Computed values

When BaS in P63/mmc (temperature: 300) is calculated with Boltzmann equation in PET-MAD, on a structure that the potential relaxed and DFT didn't, the average lattice thermal conductivity at room temperature from the Boltzmann transport equation with a machine-learned potential is 3.63 W m⁻¹ K⁻¹, the lattice thermal conductivity along the most conductive direction at room temperature from the Boltzmann transport equation with a machine-learned potential is 4.41 W m⁻¹ K⁻¹, the lattice contribution to the thermal conductivity at room temperature, minimized over direction (Boltzmann equation, ML interatomic potential) is 3.24 W m⁻¹ K⁻¹, the ratio of maximum to minimum directional lattice thermal conductivity at room temperature from the Boltzmann transport equation with a machine learning interatomic potential is 1.36, the mean lattice contribution to the thermal conductivity at room temperature with all elements monoisotopic (Boltzmann equation, machine-learnt potential) is 3.64 W m⁻¹ K⁻¹ and the mean relative phonon linewidth at room temperature (BTE, machine-learning potential) is 3.52 %.
We ran Boltzmann equation in PET-MAD, on a structure that the potential relaxed and DFT didn't on ZnGe2Se in R3m, #160 (temperature: 300, grain: 20) and found that its average lattice thermal conductivity at room temperature from the Boltzmann transport equation with a machine-learned potential is 18.57 W m⁻¹ K⁻¹, its lattice thermal conductivity along the most conductive direction at room temperature from the Boltzmann transport equation with a machine-learned potential is 19.39 W m⁻¹ K⁻¹, its lattice contribution to the thermal conductivity at room temperature, minimized over direction (Boltzmann equation, ML interatomic potential) is 16.93 W m⁻¹ K⁻¹, its ratio of maximum to minimum directional lattice thermal conductivity at room temperature from the Boltzmann transport equation with a machine learning interatomic potential is 1.15, its mean lattice contribution to the thermal conductivity at room temperature with all elements monoisotopic (Boltzmann equation, machine-learnt potential) is 19.85 W m⁻¹ K⁻¹ and its mean relative phonon linewidth at room temperature (BTE, machine-learning potential) is 0.79 %.
We ran Boltzmann equation in PET-MAD, on a structure that the potential relaxed and DFT didn't on MgGa2GeN4 in I-42m (temperature: 300) and found that its average lattice thermal conductivity at room temperature from the Boltzmann transport equation with a machine-learned potential is 86.64 W m⁻¹ K⁻¹, its lattice thermal conductivity along the most conductive direction at room temperature from the Boltzmann transport equation with a machine-learned potential is 87.24 W m⁻¹ K⁻¹, its lattice contribution to the thermal conductivity at room temperature, minimized over direction (Boltzmann equation, ML interatomic potential) is 85.45 W m⁻¹ K⁻¹, its ratio of maximum to minimum directional lattice thermal conductivity at room temperature from the Boltzmann transport equation with a machine learning interatomic potential is 1.02, its mean lattice contribution to the thermal conductivity at room temperature with all elements monoisotopic (Boltzmann equation, machine-learnt potential) is 94.41 W m⁻¹ K⁻¹ and its mean relative phonon linewidth at room temperature (BTE, machine-learning potential) is 0.39 %.
When calcite-type gallium borate (temperature: 300, grain: 20) is calculated with Boltzmann equation in PET-MAD, on a structure that the potential relaxed and DFT didn't, the average lattice thermal conductivity at room temperature from the Boltzmann transport equation with a machine-learned potential is 15.33 W m⁻¹ K⁻¹, the lattice thermal conductivity along the most conductive direction at room temperature from the Boltzmann transport equation with a machine-learned potential is 16.15 W m⁻¹ K⁻¹, the lattice contribution to the thermal conductivity at room temperature, minimized over direction (Boltzmann equation, ML interatomic potential) is 14.92 W m⁻¹ K⁻¹, the ratio of maximum to minimum directional lattice thermal conductivity at room temperature from the Boltzmann transport equation with a machine learning interatomic potential is 1.08, the mean lattice contribution to the thermal conductivity at room temperature with all elements monoisotopic (Boltzmann equation, machine-learnt potential) is 15.63 W m⁻¹ K⁻¹ and the mean relative phonon linewidth at room temperature (BTE, machine-learning potential) is 1.17 %.
We ran Boltzmann equation in PET-MAD, on a structure that the potential relaxed and DFT didn't on the copper zinc gallium sulfide CuZn6GaS8 in P-42m, #111 (temperature: 300) and found that its average lattice thermal conductivity at room temperature from the Boltzmann transport equation with a machine-learned potential is 15.98 W m⁻¹ K⁻¹, its lattice thermal conductivity along the most conductive direction at room temperature from the Boltzmann transport equation with a machine-learned potential is 16.19 W m⁻¹ K⁻¹, its lattice contribution to the thermal conductivity at room temperature, minimized over direction (Boltzmann equation, ML interatomic potential) is 15.87 W m⁻¹ K⁻¹, its ratio of maximum to minimum directional lattice thermal conductivity at room temperature from the Boltzmann transport equation with a machine learning interatomic potential is 1.02, its mean lattice contribution to the thermal conductivity at room temperature with all elements monoisotopic (Boltzmann equation, machine-learnt potential) is 16.37 W m⁻¹ K⁻¹ and its mean relative phonon linewidth at room temperature (BTE, machine-learning potential) is 2.09 %.
When BaCd2P2 in P-3m1 (temperature: 300) is calculated with Boltzmann equation in PET-MAD, on a structure that the potential relaxed and DFT didn't, the average lattice thermal conductivity at room temperature from the Boltzmann transport equation with a machine-learned potential is 5.62 W m⁻¹ K⁻¹, the lattice thermal conductivity along the most conductive direction at room temperature from the Boltzmann transport equation with a machine-learned potential is 5.98 W m⁻¹ K⁻¹, the lattice contribution to the thermal conductivity at room temperature, minimized over direction (Boltzmann equation, ML interatomic potential) is 4.90 W m⁻¹ K⁻¹, the ratio of maximum to minimum directional lattice thermal conductivity at room temperature from the Boltzmann transport equation with a machine learning interatomic potential is 1.22, the mean lattice contribution to the thermal conductivity at room temperature with all elements monoisotopic (Boltzmann equation, machine-learnt potential) is 5.88 W m⁻¹ K⁻¹ and the mean relative phonon linewidth at room temperature (BTE, machine-learning potential) is 1.11 %.
We ran Boltzmann equation in PET-MAD, on a structure that the potential relaxed and DFT didn't on KBC5 in Amm2, #38 (temperature: 300) and found that its average lattice thermal conductivity at room temperature from the Boltzmann transport equation with a machine-learned potential is 68.10 W m⁻¹ K⁻¹, its lattice thermal conductivity along the most conductive direction at room temperature from the Boltzmann transport equation with a machine-learned potential is 102.73 W m⁻¹ K⁻¹, its lattice contribution to the thermal conductivity at room temperature, minimized over direction (Boltzmann equation, ML interatomic potential) is 6.32 W m⁻¹ K⁻¹, its ratio of maximum to minimum directional lattice thermal conductivity at room temperature from the Boltzmann transport equation with a machine learning interatomic potential is 16.25, its mean lattice contribution to the thermal conductivity at room temperature with all elements monoisotopic (Boltzmann equation, machine-learnt potential) is 75.33 W m⁻¹ K⁻¹ and its mean relative phonon linewidth at room temperature (BTE, machine-learning potential) is 1.03 %.
When the lithium scandium titanium oxide LiScTiO4 in P4122, #91 (temperature: 300) is calculated with Boltzmann equation in PET-MAD, on a structure that the potential relaxed and DFT didn't, the average lattice thermal conductivity at room temperature from the Boltzmann transport equation with a machine-learned potential is 4.83 W m⁻¹ K⁻¹, the lattice thermal conductivity along the most conductive direction at room temperature from the Boltzmann transport equation with a machine-learned potential is 5.61 W m⁻¹ K⁻¹, the lattice contribution to the thermal conductivity at room temperature, minimized over direction (Boltzmann equation, ML interatomic potential) is 4.45 W m⁻¹ K⁻¹, the ratio of maximum to minimum directional lattice thermal conductivity at room temperature from the Boltzmann transport equation with a machine learning interatomic potential is 1.26, the mean lattice contribution to the thermal conductivity at room temperature with all elements monoisotopic (Boltzmann equation, machine-learnt potential) is 4.85 W m⁻¹ K⁻¹ and the mean relative phonon linewidth at room temperature (BTE, machine-learning potential) is 4.12 %.
We ran Boltzmann equation in PET-MAD, on a structure that the potential relaxed and DFT didn't on Pd2SnO6 in Pnnm (temperature: 300) and found that its average lattice thermal conductivity at room temperature from the Boltzmann transport equation with a machine-learned potential is 15.00 W m⁻¹ K⁻¹, its lattice thermal conductivity along the most conductive direction at room temperature from the Boltzmann transport equation with a machine-learned potential is 16.00 W m⁻¹ K⁻¹, its lattice contribution to the thermal conductivity at room temperature, minimized over direction (Boltzmann equation, ML interatomic potential) is 13.84 W m⁻¹ K⁻¹, its ratio of maximum to minimum directional lattice thermal conductivity at room temperature from the Boltzmann transport equation with a machine learning interatomic potential is 1.16, its mean lattice contribution to the thermal conductivity at room temperature with all elements monoisotopic (Boltzmann equation, machine-learnt potential) is 15.30 W m⁻¹ K⁻¹ and its mean relative phonon linewidth at room temperature (BTE, machine-learning potential) is 0.94 %.
When the europium tantalum tungsten sulfide EuTa2WS6 in P-62m, #189 (temperature: 300) is calculated with Boltzmann equation in PET-OMat, on a structure that the potential relaxed and DFT didn't, the average lattice thermal conductivity at room temperature from the Boltzmann transport equation with a machine-learned potential is 11.04 W m⁻¹ K⁻¹, the lattice thermal conductivity along the most conductive direction at room temperature from the Boltzmann transport equation with a machine-learned potential is 14.61 W m⁻¹ K⁻¹, the lattice contribution to the thermal conductivity at room temperature, minimized over direction (Boltzmann equation, ML interatomic potential) is 3.91 W m⁻¹ K⁻¹, the ratio of maximum to minimum directional lattice thermal conductivity at room temperature from the Boltzmann transport equation with a machine learning interatomic potential is 3.74, the mean lattice contribution to the thermal conductivity at room temperature with all elements monoisotopic (Boltzmann equation, machine-learnt potential) is 11.42 W m⁻¹ K⁻¹ and the mean relative phonon linewidth at room temperature (BTE, machine-learning potential) is 0.34 %.
When BeInAsTe in P3m1, #156 (temperature: 300) is calculated with Boltzmann equation in PET-MAD, on a structure that the potential relaxed and DFT didn't, the average lattice thermal conductivity at room temperature from the Boltzmann transport equation with a machine-learned potential is 17.48 W m⁻¹ K⁻¹, the lattice thermal conductivity along the most conductive direction at room temperature from the Boltzmann transport equation with a machine-learned potential is 19.33 W m⁻¹ K⁻¹, the lattice contribution to the thermal conductivity at room temperature, minimized over direction (Boltzmann equation, ML interatomic potential) is 13.78 W m⁻¹ K⁻¹, the ratio of maximum to minimum directional lattice thermal conductivity at room temperature from the Boltzmann transport equation with a machine learning interatomic potential is 1.40, the mean lattice contribution to the thermal conductivity at room temperature with all elements monoisotopic (Boltzmann equation, machine-learnt potential) is 18.06 W m⁻¹ K⁻¹ and the mean relative phonon linewidth at room temperature (BTE, machine-learning potential) is 0.80 %.
When the potassium indium antimonide KInSb4 in C2, #5 (temperature: 300) is calculated with Boltzmann equation in PET-MAD, on a structure that the potential relaxed and DFT didn't, the average lattice thermal conductivity at room temperature from the Boltzmann transport equation with a machine-learned potential is 0.66 W m⁻¹ K⁻¹, the lattice thermal conductivity along the most conductive direction at room temperature from the Boltzmann transport equation with a machine-learned potential is 1.06 W m⁻¹ K⁻¹, the lattice contribution to the thermal conductivity at room temperature, minimized over direction (Boltzmann equation, ML interatomic potential) is 0.30 W m⁻¹ K⁻¹, the ratio of maximum to minimum directional lattice thermal conductivity at room temperature from the Boltzmann transport equation with a machine learning interatomic potential is 3.50, the mean lattice contribution to the thermal conductivity at room temperature with all elements monoisotopic (Boltzmann equation, machine-learnt potential) is 0.66 W m⁻¹ K⁻¹ and the mean relative phonon linewidth at room temperature (BTE, machine-learning potential) is 3.30 %.
When Li3VO4 in I-42m (temperature: 300) is calculated with Boltzmann equation in PET-MAD, on a structure that the potential relaxed and DFT didn't, the average lattice thermal conductivity at room temperature from the Boltzmann transport equation with a machine-learned potential is 15.24 W m⁻¹ K⁻¹, the lattice thermal conductivity along the most conductive direction at room temperature from the Boltzmann transport equation with a machine-learned potential is 15.86 W m⁻¹ K⁻¹, the lattice contribution to the thermal conductivity at room temperature, minimized over direction (Boltzmann equation, ML interatomic potential) is 14.00 W m⁻¹ K⁻¹, the ratio of maximum to minimum directional lattice thermal conductivity at room temperature from the Boltzmann transport equation with a machine learning interatomic potential is 1.13, the mean lattice contribution to the thermal conductivity at room temperature with all elements monoisotopic (Boltzmann equation, machine-learnt potential) is 15.38 W m⁻¹ K⁻¹ and the mean relative phonon linewidth at room temperature (BTE, machine-learning potential) is 1.31 %.
We ran Boltzmann equation in PET-MAD, on a structure that the potential relaxed and DFT didn't on BeGeB22As24 in Pmm2 (temperature: 300) and found that its average lattice thermal conductivity at room temperature from the Boltzmann transport equation with a machine-learned potential is 167.24 W m⁻¹ K⁻¹, its lattice thermal conductivity along the most conductive direction at room temperature from the Boltzmann transport equation with a machine-learned potential is 223.73 W m⁻¹ K⁻¹, its lattice contribution to the thermal conductivity at room temperature, minimized over direction (Boltzmann equation, ML interatomic potential) is 123.95 W m⁻¹ K⁻¹, its ratio of maximum to minimum directional lattice thermal conductivity at room temperature from the Boltzmann transport equation with a machine learning interatomic potential is 1.81, its mean lattice contribution to the thermal conductivity at room temperature with all elements monoisotopic (Boltzmann equation, machine-learnt potential) is 177.32 W m⁻¹ K⁻¹ and its mean relative phonon linewidth at room temperature (BTE, machine-learning potential) is 0.05 %.
When TlAg2Ga3Al4S12 in P21, #4 (temperature: 300) is calculated with Boltzmann equation in PET-MAD, on a structure that the potential relaxed and DFT didn't, the average lattice thermal conductivity at room temperature from the Boltzmann transport equation with a machine-learned potential is 0.45 W m⁻¹ K⁻¹, the lattice thermal conductivity along the most conductive direction at room temperature from the Boltzmann transport equation with a machine-learned potential is 0.53 W m⁻¹ K⁻¹, the lattice contribution to the thermal conductivity at room temperature, minimized over direction (Boltzmann equation, ML interatomic potential) is 0.36 W m⁻¹ K⁻¹, the ratio of maximum to minimum directional lattice thermal conductivity at room temperature from the Boltzmann transport equation with a machine learning interatomic potential is 1.49, the mean lattice contribution to the thermal conductivity at room temperature with all elements monoisotopic (Boltzmann equation, machine-learnt potential) is 0.45 W m⁻¹ K⁻¹ and the mean relative phonon linewidth at room temperature (BTE, machine-learning potential) is 3.20 %.
We ran Boltzmann equation in PET-OMat, on a structure that the potential relaxed and DFT didn't on Na2PbNiO4 in C2221 (temperature: 300) and found that its average lattice thermal conductivity at room temperature from the Boltzmann transport equation with a machine-learned potential is 3.59 W m⁻¹ K⁻¹, its lattice thermal conductivity along the most conductive direction at room temperature from the Boltzmann transport equation with a machine-learned potential is 3.85 W m⁻¹ K⁻¹, its lattice contribution to the thermal conductivity at room temperature, minimized over direction (Boltzmann equation, ML interatomic potential) is 3.16 W m⁻¹ K⁻¹, its ratio of maximum to minimum directional lattice thermal conductivity at room temperature from the Boltzmann transport equation with a machine learning interatomic potential is 1.22, its mean lattice contribution to the thermal conductivity at room temperature with all elements monoisotopic (Boltzmann equation, machine-learnt potential) is 3.59 W m⁻¹ K⁻¹ and its mean relative phonon linewidth at room temperature (BTE, machine-learning potential) is 2.80 %.
We ran Boltzmann equation in PET-MAD, on a structure that the potential relaxed and DFT didn't on KLuMg2Zn2S6 in R-3m, #166 (temperature: 300) and found that its average lattice thermal conductivity at room temperature from the Boltzmann transport equation with a machine-learned potential is 7.07 W m⁻¹ K⁻¹, its lattice thermal conductivity along the most conductive direction at room temperature from the Boltzmann transport equation with a machine-learned potential is 9.35 W m⁻¹ K⁻¹, its lattice contribution to the thermal conductivity at room temperature, minimized over direction (Boltzmann equation, ML interatomic potential) is 2.51 W m⁻¹ K⁻¹, its ratio of maximum to minimum directional lattice thermal conductivity at room temperature from the Boltzmann transport equation with a machine learning interatomic potential is 3.72, its mean lattice contribution to the thermal conductivity at room temperature with all elements monoisotopic (Boltzmann equation, machine-learnt potential) is 7.32 W m⁻¹ K⁻¹ and its mean relative phonon linewidth at room temperature (BTE, machine-learning potential) is 1.33 %.
We ran Boltzmann equation in PET-MAD, on a structure that the potential relaxed and DFT didn't on the copper mercury gallium selenide CuHg2GaSe4 in I-42m, #121 (temperature: 300) and found that its average lattice thermal conductivity at room temperature from the Boltzmann transport equation with a machine-learned potential is 0.89 W m⁻¹ K⁻¹, its lattice thermal conductivity along the most conductive direction at room temperature from the Boltzmann transport equation with a machine-learned potential is 1.00 W m⁻¹ K⁻¹, its lattice contribution to the thermal conductivity at room temperature, minimized over direction (Boltzmann equation, ML interatomic potential) is 0.66 W m⁻¹ K⁻¹, its ratio of maximum to minimum directional lattice thermal conductivity at room temperature from the Boltzmann transport equation with a machine learning interatomic potential is 1.53, its mean lattice contribution to the thermal conductivity at room temperature with all elements monoisotopic (Boltzmann equation, machine-learnt potential) is 0.89 W m⁻¹ K⁻¹ and its mean relative phonon linewidth at room temperature (BTE, machine-learning potential) is 6.79 %.
We ran Boltzmann equation in PET-MAD, on a structure that the potential relaxed and DFT didn't on the lithium copper vanadium sulfide Li2CuVS4 in P-42m, #111 (temperature: 300) and found that its average lattice thermal conductivity at room temperature from the Boltzmann transport equation with a machine-learned potential is 5.50 W m⁻¹ K⁻¹, its lattice thermal conductivity along the most conductive direction at room temperature from the Boltzmann transport equation with a machine-learned potential is 10.09 W m⁻¹ K⁻¹, its lattice contribution to the thermal conductivity at room temperature, minimized over direction (Boltzmann equation, ML interatomic potential) is 3.20 W m⁻¹ K⁻¹, its ratio of maximum to minimum directional lattice thermal conductivity at room temperature from the Boltzmann transport equation with a machine learning interatomic potential is 3.15, its mean lattice contribution to the thermal conductivity at room temperature with all elements monoisotopic (Boltzmann equation, machine-learnt potential) is 5.54 W m⁻¹ K⁻¹ and its mean relative phonon linewidth at room temperature (BTE, machine-learning potential) is 2.58 %.
When VF2 in Pnnm (temperature: 300) is calculated with Boltzmann equation in PET-OMat, on a structure that the potential relaxed and DFT didn't, the average lattice thermal conductivity at room temperature from the Boltzmann transport equation with a machine-learned potential is 11.61 W m⁻¹ K⁻¹, the mean lattice contribution to the thermal conductivity at room temperature with all elements monoisotopic (Boltzmann equation, machine-learnt potential) is 11.61 W m⁻¹ K⁻¹, the mean relative phonon linewidth at room temperature (BTE, machine-learning potential) is 1.20 %, the proportion of lattice thermal conductivity due to interband phonon tunnelling at room temperature (Boltzmann transport, machine-learned interatomic potential) is 5.00 %, the proportion of heat-carrying phonon scattering due to 4-phonon interactions at room temperature (Peierls-Boltzmann equation, machine-learning force field) is 9.0 % and the phonon mean free path at 50% cumulative lattice thermal conductivity at room temperature (BTE, machine-learning potential) is 23.2 nm.
When In14O15 in Cm (temperature: 300) is calculated with Boltzmann equation in PET-MAD, on a structure that the potential relaxed and DFT didn't, the average lattice thermal conductivity at room temperature from the Boltzmann transport equation with a machine-learned potential is 3.09 W m⁻¹ K⁻¹, the lattice thermal conductivity along the most conductive direction at room temperature from the Boltzmann transport equation with a machine-learned potential is 4.29 W m⁻¹ K⁻¹, the lattice contribution to the thermal conductivity at room temperature, minimized over direction (Boltzmann equation, ML interatomic potential) is 1.37 W m⁻¹ K⁻¹, the ratio of maximum to minimum directional lattice thermal conductivity at room temperature from the Boltzmann transport equation with a machine learning interatomic potential is 3.14, the mean lattice contribution to the thermal conductivity at room temperature with all elements monoisotopic (Boltzmann equation, machine-learnt potential) is 3.09 W m⁻¹ K⁻¹ and the mean relative phonon linewidth at room temperature (BTE, machine-learning potential) is 5.69 %.
We ran Boltzmann equation in PET-MAD, on a structure that the potential relaxed and DFT didn't on the copper palladium oxide CuPd3O4 in C2221, #20 (temperature: 300) and found that its average lattice thermal conductivity at room temperature from the Boltzmann transport equation with a machine-learned potential is 31.98 W m⁻¹ K⁻¹, its lattice thermal conductivity along the most conductive direction at room temperature from the Boltzmann transport equation with a machine-learned potential is 35.37 W m⁻¹ K⁻¹, its lattice contribution to the thermal conductivity at room temperature, minimized over direction (Boltzmann equation, ML interatomic potential) is 29.53 W m⁻¹ K⁻¹, its ratio of maximum to minimum directional lattice thermal conductivity at room temperature from the Boltzmann transport equation with a machine learning interatomic potential is 1.20, its mean lattice contribution to the thermal conductivity at room temperature with all elements monoisotopic (Boltzmann equation, machine-learnt potential) is 33.57 W m⁻¹ K⁻¹ and its mean relative phonon linewidth at room temperature (BTE, machine-learning potential) is 0.67 %.
When HgAs2O6 in P-31m, #162 (temperature: 300, grain: 50) is calculated with Boltzmann equation in PET-MAD, on a structure that the potential relaxed and DFT didn't, the average lattice thermal conductivity at room temperature from the Boltzmann transport equation with a machine-learned potential is 8.20 W m⁻¹ K⁻¹, the lattice thermal conductivity along the most conductive direction at room temperature from the Boltzmann transport equation with a machine-learned potential is 10.55 W m⁻¹ K⁻¹, the lattice contribution to the thermal conductivity at room temperature, minimized over direction (Boltzmann equation, ML interatomic potential) is 3.50 W m⁻¹ K⁻¹, the ratio of maximum to minimum directional lattice thermal conductivity at room temperature from the Boltzmann transport equation with a machine learning interatomic potential is 3.02, the mean lattice contribution to the thermal conductivity at room temperature with all elements monoisotopic (Boltzmann equation, machine-learnt potential) is 8.23 W m⁻¹ K⁻¹ and the mean relative phonon linewidth at room temperature (BTE, machine-learning potential) is 1.12 %.
When ordered HfTe0.75Se1.25 in Pm, #6 (temperature: 300) is calculated with Boltzmann equation in PET-MAD, on a structure that the potential relaxed and DFT didn't, the average lattice thermal conductivity at room temperature from the Boltzmann transport equation with a machine-learned potential is 3.80 W m⁻¹ K⁻¹, the lattice thermal conductivity along the most conductive direction at room temperature from the Boltzmann transport equation with a machine-learned potential is 6.73 W m⁻¹ K⁻¹, the lattice contribution to the thermal conductivity at room temperature, minimized over direction (Boltzmann equation, ML interatomic potential) is 0.78 W m⁻¹ K⁻¹, the ratio of maximum to minimum directional lattice thermal conductivity at room temperature from the Boltzmann transport equation with a machine learning interatomic potential is 8.59, the mean lattice contribution to the thermal conductivity at room temperature with all elements monoisotopic (Boltzmann equation, machine-learnt potential) is 3.82 W m⁻¹ K⁻¹ and the mean relative phonon linewidth at room temperature (BTE, machine-learning potential) is 2.11 %.
When AgCuSiTe3 in Cc, #9 (temperature: 300) is calculated with Boltzmann equation in PET-MAD, on a structure that the potential relaxed and DFT didn't, the average lattice thermal conductivity at room temperature from the Boltzmann transport equation with a machine-learned potential is 1.62 W m⁻¹ K⁻¹, the lattice thermal conductivity along the most conductive direction at room temperature from the Boltzmann transport equation with a machine-learned potential is 1.78 W m⁻¹ K⁻¹, the lattice contribution to the thermal conductivity at room temperature, minimized over direction (Boltzmann equation, ML interatomic potential) is 1.35 W m⁻¹ K⁻¹, the ratio of maximum to minimum directional lattice thermal conductivity at room temperature from the Boltzmann transport equation with a machine learning interatomic potential is 1.32, the mean lattice contribution to the thermal conductivity at room temperature with all elements monoisotopic (Boltzmann equation, machine-learnt potential) is 1.63 W m⁻¹ K⁻¹ and the mean relative phonon linewidth at room temperature (BTE, machine-learning potential) is 2.96 %.
When magnesium bismuthate in P321, #150 (temperature: 300, grain: 50) is calculated with Boltzmann equation in PET-MAD, on a structure that the potential relaxed and DFT didn't, the average lattice thermal conductivity at room temperature from the Boltzmann transport equation with a machine-learned potential is 3.82 W m⁻¹ K⁻¹, the lattice thermal conductivity along the most conductive direction at room temperature from the Boltzmann transport equation with a machine-learned potential is 3.83 W m⁻¹ K⁻¹, the lattice contribution to the thermal conductivity at room temperature, minimized over direction (Boltzmann equation, ML interatomic potential) is 3.79 W m⁻¹ K⁻¹, the ratio of maximum to minimum directional lattice thermal conductivity at room temperature from the Boltzmann transport equation with a machine learning interatomic potential is 1.01, the mean lattice contribution to the thermal conductivity at room temperature with all elements monoisotopic (Boltzmann equation, machine-learnt potential) is 3.82 W m⁻¹ K⁻¹ and the mean relative phonon linewidth at room temperature (BTE, machine-learning potential) is 1.81 %.
When the lithium calcium nitride LiCaN in P21/c, #14 (temperature: 300) is calculated with Boltzmann equation in PET-MAD, on a structure that the potential relaxed and DFT didn't, the average lattice thermal conductivity at room temperature from the Boltzmann transport equation with a machine-learned potential is 2.04 W m⁻¹ K⁻¹, the lattice thermal conductivity along the most conductive direction at room temperature from the Boltzmann transport equation with a machine-learned potential is 2.39 W m⁻¹ K⁻¹, the lattice contribution to the thermal conductivity at room temperature, minimized over direction (Boltzmann equation, ML interatomic potential) is 1.68 W m⁻¹ K⁻¹, the ratio of maximum to minimum directional lattice thermal conductivity at room temperature from the Boltzmann transport equation with a machine learning interatomic potential is 1.42, the mean lattice contribution to the thermal conductivity at room temperature with all elements monoisotopic (Boltzmann equation, machine-learnt potential) is 2.05 W m⁻¹ K⁻¹ and the mean relative phonon linewidth at room temperature (BTE, machine-learning potential) is 3.69 %.
We ran Boltzmann equation in PET-MAD, on a structure that the potential relaxed and DFT didn't on ZnO in P63mc (temperature: 300) and found that its average lattice thermal conductivity at room temperature from the Boltzmann transport equation with a machine-learned potential is 54.14 W m⁻¹ K⁻¹, its lattice thermal conductivity along the most conductive direction at room temperature from the Boltzmann transport equation with a machine-learned potential is 63.23 W m⁻¹ K⁻¹, its lattice contribution to the thermal conductivity at room temperature, minimized over direction (Boltzmann equation, ML interatomic potential) is 49.59 W m⁻¹ K⁻¹, its ratio of maximum to minimum directional lattice thermal conductivity at room temperature from the Boltzmann transport equation with a machine learning interatomic potential is 1.28, its mean lattice contribution to the thermal conductivity at room temperature with all elements monoisotopic (Boltzmann equation, machine-learnt potential) is 60.81 W m⁻¹ K⁻¹ and its mean relative phonon linewidth at room temperature (BTE, machine-learning potential) is 0.70 %. Measurements on ZnO (wurtzite, P63mc) find a thermal conductivity of 60 W/(m K) (300 K).
We ran Boltzmann equation in PET-OMat, on a structure that the potential relaxed and DFT didn't on PbFe2O4 in Ama2 (temperature: 300) and found that its average lattice thermal conductivity at room temperature from the Boltzmann transport equation with a machine-learned potential is 1.15 W m⁻¹ K⁻¹, its lattice thermal conductivity along the most conductive direction at room temperature from the Boltzmann transport equation with a machine-learned potential is 1.43 W m⁻¹ K⁻¹, its lattice contribution to the thermal conductivity at room temperature, minimized over direction (Boltzmann equation, ML interatomic potential) is 0.94 W m⁻¹ K⁻¹, its ratio of maximum to minimum directional lattice thermal conductivity at room temperature from the Boltzmann transport equation with a machine learning interatomic potential is 1.52, its mean lattice contribution to the thermal conductivity at room temperature with all elements monoisotopic (Boltzmann equation, machine-learnt potential) is 1.15 W m⁻¹ K⁻¹ and its mean relative phonon linewidth at room temperature (BTE, machine-learning potential) is 4.88 %.
We ran Boltzmann equation in PET-MAD, on a structure that the potential relaxed and DFT didn't on yttrium oxyselenide in P-3m1, #164 (temperature: 300) and found that its average lattice thermal conductivity at room temperature from the Boltzmann transport equation with a machine-learned potential is 12.82 W m⁻¹ K⁻¹, its lattice thermal conductivity along the most conductive direction at room temperature from the Boltzmann transport equation with a machine-learned potential is 13.53 W m⁻¹ K⁻¹, its lattice contribution to the thermal conductivity at room temperature, minimized over direction (Boltzmann equation, ML interatomic potential) is 11.39 W m⁻¹ K⁻¹, its ratio of maximum to minimum directional lattice thermal conductivity at room temperature from the Boltzmann transport equation with a machine learning interatomic potential is 1.19, its mean lattice contribution to the thermal conductivity at room temperature with all elements monoisotopic (Boltzmann equation, machine-learnt potential) is 13.37 W m⁻¹ K⁻¹ and its mean relative phonon linewidth at room temperature (BTE, machine-learning potential) is 1.22 %.
We ran Boltzmann equation in PET-MAD, on a structure that the potential relaxed and DFT didn't on CdInGaGeN4 in Pc, #7 (temperature: 300) and found that its average lattice thermal conductivity at room temperature from the Boltzmann transport equation with a machine-learned potential is 32.25 W m⁻¹ K⁻¹, its lattice thermal conductivity along the most conductive direction at room temperature from the Boltzmann transport equation with a machine-learned potential is 33.40 W m⁻¹ K⁻¹, its lattice contribution to the thermal conductivity at room temperature, minimized over direction (Boltzmann equation, ML interatomic potential) is 31.24 W m⁻¹ K⁻¹, its ratio of maximum to minimum directional lattice thermal conductivity at room temperature from the Boltzmann transport equation with a machine learning interatomic potential is 1.07, its mean lattice contribution to the thermal conductivity at room temperature with all elements monoisotopic (Boltzmann equation, machine-learnt potential) is 33.58 W m⁻¹ K⁻¹ and its mean relative phonon linewidth at room temperature (BTE, machine-learning potential) is 0.49 %.
We ran Boltzmann equation in PET-MAD, on a structure that the potential relaxed and DFT didn't on magnesium sulfide in Fm-3m, #225 (temperature: 300, grain: 20) and found that its average lattice thermal conductivity at room temperature from the Boltzmann transport equation with a machine-learned potential is 17.76 W m⁻¹ K⁻¹, its lattice thermal conductivity along the most conductive direction at room temperature from the Boltzmann transport equation with a machine-learned potential is 17.76 W m⁻¹ K⁻¹, its lattice contribution to the thermal conductivity at room temperature, minimized over direction (Boltzmann equation, ML interatomic potential) is 17.76 W m⁻¹ K⁻¹, its ratio of maximum to minimum directional lattice thermal conductivity at room temperature from the Boltzmann transport equation with a machine learning interatomic potential is 1.00, its mean lattice contribution to the thermal conductivity at room temperature with all elements monoisotopic (Boltzmann equation, machine-learnt potential) is 18.70 W m⁻¹ K⁻¹ and its mean relative phonon linewidth at room temperature (BTE, machine-learning potential) is 1.30 %.